Calculated properties

Compound	Space group	System	Theory	Remark	Result
4H-SiC	P63mc	Ti on Si's site next to interstitial C, 4H polytype, charge +2, on the Si site with 4 C at 1.88 to 1.89 Å and the C site with 4 Si at 1.89 Å, atom: Ti with 6 C at 1.98 to 2.80 Å and 3 Si at 2.62 to 2.64 Å, part of the defect	r2SCAN ΔSCF	such values missed their lab check, which had only other elements	Ti 2p XPS chemical shift vs. Ti on the Si site (q = 0) 0.65 eV; initial-state Ti 2p binding-energy shift with respect to the Ti_Si defect with charge 0 0.74 eV; final-state screening term in ΔEB(Ti 2p) relative to Ti_Si(q = 0) -0.09 eV
beta-gallia	C2/m	carbon at the oxygen position complexed with titanium at the gallium position, charge +1, on the O site with 3 Ga at 1.84 to 1.94 Å and the Ga site with 6 O at 1.94 to 2.07 Å, atom: Ti with 5 O at 1.90 to 2.14 Å and 1 C at 2.04 Å, part of the defect	r2SCAN ΔSCF	such values missed their lab check, which had only other elements	Ti 2p XPS chemical shift vs. Ti on the Ga site (q = +1) -1.25 eV; initial-state Ti 2p binding-energy shift with respect to the Ti_Ga defect with charge +1 -1.09 eV; final-state screening term in ΔEB(Ti 2p) relative to Ti_Ga(q = +1) -0.16 eV